interstitial H in a-InGaZnO$_{4}$ at a reduced density of 5.24 g/cm³ was studied in DD-PBE0 (remark: a learned potential made the glass; not checked against measurements; in r2SCAN it would probably ionise first at some sites), where its standard deviation over sites of the lowest single-hop barrier (charge -1, H moves among the metals) equals 0.26 eV.
F_O in amorphous In-Ga-Zn-O (In:Ga:Zn = 2:1:3) was studied in DFT-r2SCAN (remark: a learned potential made the glass; not checked against measurements; a lower hop is often missed; one hop doesn't show how mobile it is), where its standard deviation over sites of the lowest single-hop barrier (charge +1, F moves to another place) equals 0.76 eV.